Computed values

## polar o-phase (Pca21) HfO2 (100) film with 5 layers of metal ions and vacuum on both sides, polar c axis, bare surfaces
LDA on r²SCAN+rVV10 geometries results
remark: not checked against measurements
surface energy (mean of both faces): 1.90 J/m²
energy relative to the bulk monoclinic (P21/c) phase: 647.6 meV per cation
energy of the crystal that it was cut from relative to the bulk monoclinic (P21/c) phase: 48.6 meV per cation
magnitude of the difference between its faces' vacuum levels: 0.01 eV

## polar o-phase (Pca21) ZrO2 (001) film with 4 layers of metal ions and vacuum on both sides, polarization along c, 1 OH⁻ adsorbed on the positive surface and 1 H⁺ on the negative surface per 27 Å² cell
one-shot HSE06 on r²SCAN+rVV10 orbitals and geometries results
remark: not checked against measurements
surface energy (mean of both faces, relative to the crystal and free H2O at 0 K): 1.16 J/m²
energy relative to the bulk monoclinic (P21/c) phase and free H2O at 0 K: 545.0 meV per cation
energy of the crystal that it was cut from relative to the bulk monoclinic (P21/c) phase: 62.4 meV per cation